At the r²SCAN+rVV10 level, Bi₄GeTe₆S [P3̄m1] shows a gravimetric heat capacity at constant volume (298 K) of 0.172 kJ/(kg K).
At the r²SCAN level, half-Heusler ZrPdSn shows a gravimetric heat capacity at constant volume (298 K) of 0.225 kJ/(kg K).
At the r²SCAN+rVV10 level, Cs₂Ga₂As₂O [C2/m] shows a gravimetric heat capacity at constant volume (298 K) of 0.285 kJ/(kg K).
According to r²SCAN+rVV10, Ag3InGa2Se6 [I-4] has a gravimetric heat capacity at constant volume (298 K) of 0.272 kJ/(kg K).
At the r²SCAN level, Ti₃O₃N₂ [Cm] shows a gravimetric heat capacity at constant volume (298 K) of 0.654 kJ/(kg K).
According to r²SCAN, Na₂CaV₄O₁₂ [P4/nbm] has a gravimetric heat capacity at constant volume (298 K) of 0.729 kJ/(kg K).
At the r²SCAN+rVV10 level, BaCu₂Te₂ [Pnma] shows a gravimetric heat capacity at constant volume (298 K) of 0.234 kJ/(kg K).
According to r²SCAN+rVV10, Tl₆SCl₄ [P4/mnc] has a gravimetric heat capacity at constant volume (298 K) of 0.192 kJ/(kg K).
At the r²SCAN level, SrLa₂ZrO₆ [R3] shows a gravimetric heat capacity at constant volume (298 K) of 0.378 kJ/(kg K).
According to r²SCAN, HfH₂Te [R3m] has a gravimetric heat capacity at constant volume (298 K) of 0.198 kJ/(kg K).
According to r²SCAN, potassium hexahydroxyplumbate [R3̄] has a gravimetric heat capacity at constant volume (298 K) of 0.582 kJ/(kg K).
According to r²SCAN+rVV10, CsGdMnSe₃ [Cmcm] has a gravimetric heat capacity at constant volume (298 K) of 0.248 kJ/(kg K).
According to r²SCAN, SrYO(BO₃) [Pnma] has a gravimetric heat capacity at constant volume (298 K) of 0.494 kJ/(kg K).
At the r²SCAN level, rhodium(III) phosphate [Imma] shows a gravimetric heat capacity at constant volume (298 K) of 0.480 kJ/(kg K).
At the r²SCAN+rVV10 level, Sr5Se4S [I4/mmm] shows a gravimetric heat capacity at constant volume (298 K) of 0.307 kJ/(kg K).
At the r²SCAN level, thallous perchlorate [Pnma] shows a gravimetric heat capacity at constant volume (298 K) of 0.341 kJ/(kg K).
At the r²SCAN level, SrHg₂F₈ [I422] shows a gravimetric heat capacity at constant volume (298 K) of 0.380 kJ/(kg K).
According to r²SCAN, SbO(PO₄) [C2/c] has a gravimetric heat capacity at constant volume (298 K) of 0.483 kJ/(kg K).
According to r²SCAN, Al₄SnS₇ [Pc] has a gravimetric heat capacity at constant volume (298 K) of 0.565 kJ/(kg K).
At the r²SCAN level, Nowotny–Juza lithium zinc nitride shows a gravimetric heat capacity at constant volume (298 K) of 0.658 kJ/(kg K).
At the r²SCAN level, Mg2Si2As3P [C2] shows a gravimetric heat capacity at constant volume (298 K) of 0.483 kJ/(kg K).
According to r²SCAN+rVV10, Mg(H2PO4)2·2H2O [P21/c] has a gravimetric heat capacity at constant volume (298 K) of 1.00 kJ/(kg K).
According to r²SCAN, lithium hydrogen selenite [P2₁2₁2₁] has a gravimetric heat capacity at constant volume (298 K) of 0.715 kJ/(kg K).
According to r²SCAN, neodymium(III) arsenate [I4₁/a] has a gravimetric heat capacity at constant volume (298 K) of 0.389 kJ/(kg K).